Computed values

wurtzite AlN (space group P63mc), C on N's site next to Li on Al's site, charge -2, spin 1/2, about C3v symmetry, nucleus: Al with 4 N at 1.83 to 1.91 Å, 4.88 Å from the atom with the most spin, mean of 3 alike
functional: HSE06
quadrupole coupling eQVzz/h of ²⁷Al: -5.75 MHz
field-gradient asymmetry η: 0.22
net spin on the atom (in its Voronoi cell): 0.002 electrons
net p spin on the atom (in its PAW sphere): 0.001 electrons

α-alumina, Ga–Hf defect pair (Ga_Al–Hf_Al), charge 0, spin 1/2, about C3 symmetry, nucleus: Al with 6 O at 1.80 to 2.00 Å, 2.91 Å from the atom with the most spin, mean of 3 alike
functional: r²SCAN on HSE06 geometries
remark: this charge is never the stable one
quadrupole coupling eQVzz/h of ²⁷Al: -4.06 MHz
net spin on the atom (in its Voronoi cell): -0.001 electrons